1. LaCo2Ru (R3m): r²SCAN Bader volume averaged over La sites 23.5 Å^3, Bader volume averaged over Co sites 16.1 Å^3, Bader volume averaged over Ru sites 21.6 Å^3
2. RaH2SiP4O14 (P-1): r²SCAN Bader volume averaged over Ra sites 29.2 Å^3, Bader volume averaged over H sites 1.3 Å^3, Bader volume averaged over Si sites 2.4 Å^3, Bader volume averaged over P sites 2.8 Å^3, Bader volume averaged over O sites 15.4 Å^3
3. Rb2GeP2 (Ibam): r2SCAN+rVV10 Bader volume averaged over Rb sites 30.0 Å^3, Bader volume averaged over Ge sites 15.9 Å^3, Bader volume averaged over P sites 38.0 Å^3
4. Ru12Zn2P7 (P-6): r²SCAN Bader volume averaged over Ru sites 14.4 Å^3, Bader volume averaged over Zn sites 13.3 Å^3, Bader volume averaged over P sites 12.4 Å^3
5. AgSb2 (P-3m1): r2SCAN+rVV10 Bader volume averaged over Ag sites 21.2 Å^3, Bader volume averaged over Sb sites 27.1 Å^3
6. La3Y3Au4 (Amm2): r²SCAN Bader volume averaged over La sites 24.4 Å^3, Bader volume averaged over Y sites 22.5 Å^3, Bader volume averaged over Au sites 33.6 Å^3
7. La4GeSe3 (I4/mmm): r2SCAN+rVV10 Bader volume averaged over La sites 23.6 Å^3, Bader volume averaged over Ge sites 36.5 Å^3, Bader volume averaged over Se sites 33.2 Å^3
8. C15H12N2OS (P-1): r2SCAN+rVV10 Bader volume averaged over C sites 10.1 Å^3, Bader volume averaged over H sites 6.0 Å^3, Bader volume averaged over O sites 16.8 Å^3, Bader volume averaged over N sites 11.7 Å^3, Bader volume averaged over S sites 29.4 Å^3
9. SrLuCuS3 (Cmcm): r²SCAN Bader volume averaged over Sr sites 18.5 Å^3, Bader volume averaged over Lu sites 13.4 Å^3, Bader volume averaged over Cu sites 12.9 Å^3, Bader volume averaged over S sites 27.2 Å^3
10. Ra2CdB6O12 (R-3): r²SCAN Bader volume averaged over Ra sites 27.5 Å^3, Bader volume averaged over Cd sites 14.4 Å^3, Bader volume averaged over B sites 1.6 Å^3, Bader volume averaged over O sites 15.5 Å^3
11. LaMgNi2 (P63/mmc): r²SCAN Bader volume averaged over La sites 24.3 Å^3, Bader volume averaged over Mg sites 7.4 Å^3, Bader volume averaged over Ni sites 23.2 Å^3
12. Sr2NiIr3As4 (P-4m2): r²SCAN Bader volume averaged over Sr sites 17.0 Å^3, Bader volume averaged over Ni sites 14.4 Å^3, Bader volume averaged over Ir sites 21.9 Å^3, Bader volume averaged over As sites 18.1 Å^3
13. MgV2O4 (Pbcm): r2SCAN+U Bader volume averaged over Mg sites 4.8 Å^3, Bader volume averaged over V sites 7.7 Å^3, Bader volume averaged over O sites 11.8 Å^3
14. Mg14ZnIn (P4/mmm): r²SCAN Bader volume averaged over Mg sites 17.7 Å^3, Bader volume averaged over Zn sites 47.4 Å^3, Bader volume averaged over In sites 55.9 Å^3
15. NiRu4Al5 (P4/mmm): r²SCAN Bader volume averaged over Ni sites 16.9 Å^3, Bader volume averaged over Ru sites 21.8 Å^3, Bader volume averaged over Al sites 5.2 Å^3
16. Zr2FeGe2 (P4/mbm): r²SCAN Bader volume averaged over Zr sites 15.1 Å^3, Bader volume averaged over Fe sites 16.4 Å^3, Bader volume averaged over Ge sites 20.3 Å^3
17. ordered Hf0.5Zr0.5Fe2 (F-43m): r²SCAN Bader volume averaged over Hf sites 14.8 Å^3, Bader volume averaged over Zr sites 14.2 Å^3, Bader volume averaged over Fe sites 14.8 Å^3
18. Ni2AuSi4 (R-3m): r²SCAN Bader volume averaged over Ni sites 12.9 Å^3, Bader volume averaged over Au sites 21.5 Å^3, Bader volume averaged over Si sites 12.7 Å^3
19. TiIrZn (Cmcm): r²SCAN Bader volume averaged over Ti sites 9.8 Å^3, Bader volume averaged over Ir sites 23.0 Å^3, Bader volume averaged over Zn sites 12.4 Å^3
20. ordered Ba1.5Sr0.5Ga (Pmc21): r²SCAN Bader volume averaged over Ba sites 34.7 Å^3, Bader volume averaged over Sr sites 26.7 Å^3, Bader volume averaged over Ga sites 53.3 Å^3
21. Ca2PdF6 (Cmce): r²SCAN Bader volume averaged over Ca sites 11.4 Å^3, Bader volume averaged over Pd sites 16.5 Å^3, Bader volume averaged over F sites 13.6 Å^3
22. Sr2Rh2Sn (C2/c): r²SCAN Bader volume averaged over Sr sites 19.6 Å^3, Bader volume averaged over Rh sites 27.4 Å^3, Bader volume averaged over Sn sites 28.5 Å^3
23. BiScTeO6 (P-31c): r²SCAN Bader volume averaged over Bi sites 18.1 Å^3, Bader volume averaged over Sc sites 8.4 Å^3, Bader volume averaged over Te sites 8.5 Å^3, Bader volume averaged over O sites 14.4 Å^3
24. Au13Zn3 (P4mm): r²SCAN Bader volume averaged over Au sites 18.1 Å^3, Bader volume averaged over Zn sites 11.5 Å^3
25. AgAu6Ga (Amm2): r²SCAN Bader volume averaged over Ag sites 15.5 Å^3, Bader volume averaged over Au sites 18.2 Å^3, Bader volume averaged over Ga sites 13.6 Å^3
26. Pd3GaBi2 (Cmc21): r²SCAN Bader volume averaged over Pd sites 19.1 Å^3, Bader volume averaged over Ga sites 14.0 Å^3, Bader volume averaged over Bi sites 24.9 Å^3
27. schiavinatoite (NbBO4): r²SCAN Bader volume averaged over Nb sites 8.3 Å^3, Bader volume averaged over B sites 1.1 Å^3, Bader volume averaged over O sites 10.9 Å^3
28. Cs4AgAuAs2 (C2/m): r2SCAN+rVV10 Bader volume averaged over Cs sites 37.1 Å^3, Bader volume averaged over Ag sites 28.7 Å^3, Bader volume averaged over Au sites 32.6 Å^3, Bader volume averaged over As sites 36.3 Å^3
29. Sr2Rh2Cu15 (R-3m): r²SCAN Bader volume averaged over Sr sites 16.8 Å^3, Bader volume averaged over Rh sites 16.5 Å^3, Bader volume averaged over Cu sites 13.5 Å^3
30. Sr2Ni4ZnAs3 (P-4m2): r²SCAN Bader volume averaged over Sr sites 16.9 Å^3, Bader volume averaged over Ni sites 14.4 Å^3, Bader volume averaged over Zn sites 14.8 Å^3, Bader volume averaged over As sites 21.1 Å^3
31. La4N2TeSe2 (C2/m): r2SCAN+rVV10 Bader volume averaged over La sites 23.4 Å^3, Bader volume averaged over N sites 16.4 Å^3, Bader volume averaged over Te sites 45.1 Å^3, Bader volume averaged over Se sites 40.7 Å^3
32. TiFe2Ni (P4/mmm): r²SCAN Bader volume averaged over Ti sites 9.3 Å^3, Bader volume averaged over Fe sites 12.8 Å^3, Bader volume averaged over Ni sites 13.8 Å^3